DFT (r2SCAN) run on Y2FeIr3 (space group P63/mmc) finished: largest atomic magnetic moment = 3.10 μB, volume magnetization μ0M = 0.00 T, absolute value of the spin polarization at EF = 0.0 %, energetic preference for ferromagnetism over the lowest-lying alternative ordering = -56.2 meV per magnetic atom